{"compound": "Au2AgSn4", "space_group": "R-3m", "system": "(10-11) surface plane, 11.6 Å film", "method": "r²SCAN", "work function Φ [eV]": 4.3}
{"compound": "Ta4NbW", "space_group": "P4/mmm", "method": "HISS+SOC", "D(E) averaged from about 0.2 eV below to about 0.2 eV above EF [states/eV per atom]": 0.875}
{"compound": "Na2BaSrB2O6", "space_group": "Cm", "method": "WC", "mean atomic volume [Å³ per atom]": 13}
{"compound": "SrNiCu2", "space_group": "R3m", "system": "neutral Sr vacancy, 32-atom cell, from the pure elements", "method": "HSE", "remark": "doubtful: it includes the strain energy of another functional's geometry", "formation energy [eV]": 2.4}
{"compound": "NiAlGe", "space_group": "F-43m", "system": "zinc-for-nickel substitution, 1 in 8", "method": "GGA-PBEsol", "D(E) averaged from about 0.4 eV below to about 0.4 eV above EF [states/eV per atom]": 0.287}
{"compound": "ScZrZn2", "space_group": "P4/mmm", "system": "(110) surface plane, 6.9 Å film", "method": "r2SCAN+SOC", "work function Φ [eV]": 3.9}
{"compound": "Ti2Sn3S6Se4", "space_group": "C2/m", "system": "2D slab, 1 layer", "method": "vdW-DF-cx", "enthalpy of formation [eV atom⁻¹]": -0.7}
{"compound": "SbTeBr", "space_group": "P3m1", "method": "r2SCAN+D3(BJ)", "mean atomic volume [Å³ per atom]": 33}
{"compound": "ordered Zr0.25Ti1.75C", "space_group": "Pm", "system": "neutral missing titanium atom (site 3 of 5), 36-atom cell, from the pure elements", "method": "r2SCAN+SOC", "remark": "doubtful: it includes the strain energy of another functional's geometry", "formation energy [eV]": 4.4}
{"compound": "cubic Zr3N4", "method": "HSE", "calculated largest spacing between adjacent energy levels near the Fermi level [eV]": 1.578, "calculated energy gap between occupied and unoccupied states [eV]": 1.578, "experiment": "band gap = 1.6 eV (cubic (c-Zr3N4))"}
{"compound": "Au13Cu2", "space_group": "P-1", "system": "(110) surface plane, 7.9 Å film", "method": "r²SCAN", "average nearest-neighbor distance [Å]": 2.702, "vertical distance between the film's topmost and bottommost nuclei [Å]": 6.878, "closest atom–atom distance [Å]": 2.616}
{"compound": "CaFe2Si2", "space_group": "I4/mmm", "system": "(101) surface plane, 10.8 Å film", "method": "HSE", "net spin moment [μB/atom]": 0.8}
{"compound": "NpI3", "space_group": "P63/m", "system": "(0001) surface, 9.1 Å film", "method": "HSE", "remark": "not the ground state; doubtful: it includes the strain energy of another functional's geometry", "γ_surf [J m⁻²]": 0.0}
{"compound": "TiPd2Zn3", "space_group": "P4mm", "system": "(110) surface, 9.0 Å film", "method": "BEEF-vdW", "work function Φ [eV]": 4.7}
{"compound": "Y4CS3", "space_group": "I4/mmm", "method": "r2SCAN+SOC", "D(E) averaged from about 0.4 eV below to about 0.4 eV above EF [states/eV per atom]": 0.290}
{"compound": "BeCu2I4", "space_group": "I-42m", "system": "(101) surface plane, 21.0 Å film", "method": "SG4", "electron affinity χ [eV]": 2.9}
{"compound": "SrPt2As2", "space_group": "P2_1/c", "method": "r²SCAN", "mean atomic volume [Å³ per atom]": 20}
{"compound": "TaNb3Co8Ga4", "space_group": "Pm-3m", "method": "GGA-PBEsol", "mean atomic volume [Å³ per atom]": 13}
{"compound": "CaIrGaAl", "space_group": "R3m", "method": "DFT-LDA", "remark": "doubtful: it includes the strain energy of another functional's geometry", "enthalpy of formation [eV atom⁻¹]": -0.6}
{"compound": "Mg7CuO8", "space_group": "P4/mmm", "system": "neutral missing magnesium atom (site 1 of 4), 32-atom cell", "method": "r²SCAN", "average displacement of first-nearest-neighbor atoms away from the defect site [Å]": 0.174, "maximum displacement of a host atom from its unrelaxed position [Å]": 0.312}
{"compound": "WIr2Co", "space_group": "Ama2", "method": "v2-sregTM", "net spin moment [μB/atom]": 0.2}
{"compound": "Ca8Sb5Te", "space_group": "I-4", "system": "arsenic-for-antimony substitution (site 1 of 2), 1 in 10", "method": "BEEF-vdW", "D(E) averaged from about 0.4 eV below to about 0.4 eV above EF [states/eV per atom]": 0.487}
{"compound": "Ti7Al6", "space_group": "R-3m", "system": "neutral Al vacancy, 52-atom cell", "method": "DFT-LDA", "D(E) averaged from about 0.4 eV below to about 0.4 eV above EF [states/eV per atom]": 0.909}
{"compound": "La3Co2In4", "space_group": "P3", "method": "GGA-PBEsol", "D(E) averaged from about 0.4 eV below to about 0.4 eV above EF [states/eV per atom]": 0.823}